DFT results

Calculations on the complex formed by substitutional Ba on the Hf site and substitutional Lu on the Hf site in monoclinic HfO2 with PBE0 (remark: the host may rearrange around Ba_Hf–Lu_Hf(-1)) yield a metastable charge-state transition level (1−/2−) referenced to the VBM of 2.27 eV.